DFT results

According to r2SCAN+rVV10, the reaction SiH2Cl2(g) → SiH2Cl* + Cl* (dissociative adsorption; SiH2Cl goes to the Si atom and Cl to the Ge atom) at neighbouring atoms of two dimers in one row (bare Si and bare Ge) on otherwise H-covered Si(001)-2×1 (2.36 nm² cell) (remark: this method missed its lab check on barriers) has an activation barrier (from the adsorbed state) of 0.19 eV, a transition-state energy (relative to the separated reactants) of -0.18 eV, a reverse barrier of 1.73 eV and an overall barrier (largest rise from any state to a later one) of 0.19 eV.